Computed values

With hybrid DFT (HSE06), we obtain for O substituting for S in CaCu2S2 [P-3m1] (1 in 18) a computed maximum bandgap in the neighbourhood of the Fermi energy of 2.394 eV and a computed energy gap between occupied and unoccupied states of 2.394 eV.
Calculations on an In2Ga3N3As2(010) slab [Cm] (3.6 Å thin film) with hybrid DFT (HSE06) yield a computed lowest direct band-gap energy E_dir of 2.656 eV.